Computed values

formula & symmetry & functional & ΔE for the lowest-energy site swap of two unlike atoms [eV] \\
\hline
SrPrCuSe₃ & Pnma & DFT-r2SCAN & 0.55 \\